* pristine Ir(111), ordered monolayer of the thiol C6H6S (R-SH → RS* + ½ H2, R = phenyl), 5.24 molecules/nm², 2 per cell: rev-vdW-DF2 (remark: this kind of calculation missed its lab check) height of the monolayer's topmost atom above that of the uncoated surface, excluding hydrogen atoms 6.1 Å
* α-In$_{2}$Se$_{3}$-type monolayer of AlInSe$_{2}$Te with Se-Al-Te-In-Se stacking from the bottom, polarization-flipped form with the fourfold metal on top, at the lattice of the polar form with the fourfold metal at the bottom: LDA (remark: not checked against measurements; the gap closes away from the polar form, so it's sensitive to the k-mesh; the polar form is unstable) total energy minus that of the polar structure -145.60 meV per 5-atom cell
* cubic Al$_{3}$Sc [Pm-3m, cubic], free-standing (110) slab, 1.3 nm thick,, thickness 9 atomic layers, two Al-terminated surfaces, plus an ordered top-side F adlayer, areal density 4.2 at./nm²: r²SCAN (remark: not checked against measurements) fluorine adsorption energy ΔE$_{ads}$ per adatom (referenced to ½ F$_{2}$, negative if favorable, without zero-point correction) -4.71 eV
* the reaction Hf(CH3)(NH3)Cp2* → Hf(NH3)Cp2* + CH3* on Hf/N-terminated HfN(100): harmonic transition-state theory on RPBE//rev-vdW-DF2 (remark: only an estimate, as no saddle converged) log10 k$_{fwd}$ (s⁻¹) at 200 °C 10.1, log10 k$_{fwd}$ (s⁻¹) at 300 °C 10.7, log10 k$_{fwd}$ (s⁻¹) at 400 °C 11.0, log₁₀(k_−1/s⁻¹), reverse step, per site with θ = 1 for each reacting adsorbate, T = 300 °C 7.9
* N at the Σ19 (116)[1-10] symmetric tilt grain boundary in bcc W, one solute atom per 0.62 nm²: r²SCAN (remark: only its sign was checked against measurements; the host has moments that may be an artifact) solute-induced change in the work of separation per solute atom in the Rice-Wang model, solute staying where cleavage leaves it (negative = embrittling) -0.29 eV, ΔW$_{sep}$ per unit area, no solute redistribution after cleavage -0.08 J/m²
* cluster of 4 Fe atoms on Ti(0001), minimum-energy configuration found, non-reacted with the surface: r²SCAN+rVV10 (remark: this method missed its lab check; rests on an intact structure that is metastable against reacting with the surface; the slab's magnetism may be an artefact; its magnetic state differs between methods) energy cost of splitting off one atom as an isolated adatom 0.39 eV
* N$_{2}$H$_{4}$ on Cp-precovered Ru(10-15) (1.8 Cp/nm²), A = 1.69 nm²: RPBE//rev-vdW-DF2 (remark: the same calculation in rev-vdW-DF2 missed its lab check on clean surfaces; the clean surface's cell may differ in width) coverage-induced change in adsorption energy from the clean surface (positive if weaker) 0.56 eV
* short-circuited RuO$_{2}$(100)/Hf$_{0.5}$Zr$_{0.5}$O$_{2}$(001)/RuO$_{2}$(100) capacitor with a polar Pca2_1 film and O-terminated electrodes, 8 cation planes thick, ordered alloy, rutile RuO2 strained to fit the film, abrupt single-domain model, polarization counted from cubic fluorite, with 1/2 N added for each outermost cation at its top interface, polarized toward the top interface, at the interface that the polarization points away from: r²SCAN+rVV10 (remark: not checked against measurements) area-normalised count of contacts from film zirconium to electrode oxygen 5.0 per nm², minimum Zr(film)–O(electrode) interatomic distance d$_{min}$ 2.18 Å, average contact length d$_{avg}$ from zirconium in the film to oxygen in the electrode 2.34 Å, area-normalised count of contacts from film zirconium to electrode ruthenium 7.6 per nm², minimum Zr(film)–Ru(electrode) interatomic distance d$_{min}$ 2.96 Å, average contact length d$_{avg}$ from zirconium in the film to ruthenium in the electrode 3.38 Å